First-principles data

r²SCAN run on La2AsSb(11-20) surface [P6_3/mmc], film thickness 8.8 Å finished: calculated band-gap energy = 0.4 eV
HSE06 run on GaFrSSe(100) surface [P-1], film thickness 5.5 Å finished: calculated lowest direct bandgap = 3.498 eV
r²SCAN run on 3R-CaGe2(11-20) surface, film thickness 7.9 Å finished: mean nearest-neighbour distance = 2.648 Å, distance between the top and bottom atomic planes of the slab = 6.051 Å, separation of the closest pair of atoms = 2.458 Å
r²SCAN run on MoTiN2 [P-3m1] finished: N(E) within ~0.2 eV of E_F = 0.331 states/eV per atom, mean magnitude of the group velocity on the Fermi surface = 3.427 10⁵ m/s